DFT results

Formula; Symmetry; Theory; Remark; Calculated E_gap [eV]
La2MgAu4Ge3; P-4m2, No. 115; DFT-HSE06; -; 0.0
MnPaPu2O8; Cmm2, No. 35; r2SCAN+U; -; 0.8
calcium metaniobate; Pbam, No. 55; DFT-HSE06; -; 4.2
CaIr2GaP; P4/nmm, No. 129; DFT-HSE06; -; 0.0
Na5NdW4O16; I41/a, No. 88; DFT-HSE06; 4f levels left out; 6.3
MoRh6Pt2; C2/m, No. 12; DFT-HSE06; -; 0.0
BaPdCl5; Immm, No. 71; r2SCAN+rVV10; -; 0.3
Ba2AuP; R3m; DFT-HSE06; -; 1.2
LaScTe2; R3m, No. 160; r2SCAN+rVV10; -; 0.0
TiNbMoRh; P4mm, No. 99; DFT-r2SCAN; -; 0.0
RbCeVO5; C2/c, No. 15; DFT-HSE06; -; 3.9
LiRhP4O12; C2/c, No. 15; DFT-HSE06; -; 3.8
C14H20O6; P-1, No. 2; DFT-HSE06; -; 4.5
MgIn6WO12; P-1, No. 2; DFT-HSE06; -; 0.5
Ba4LaZr3O12; Im-3m, No. 229; DFT-HSE06; -; 0.0
RbLaNb2O7; P4/mmm; DFT-HSE06; -; 3.1